Calculated properties

At the r²SCAN level, Mo2WGa3O12 (C2/m) shows a mean distance from the Ga site to its 6 nearest neighbours of 1.980 Å. At the r2SCAN+D3(BJ) level, GaSiTe3 (C2/m) shows a mean distance from the Ga site to its 6 nearest neighbours of 2.860 Å.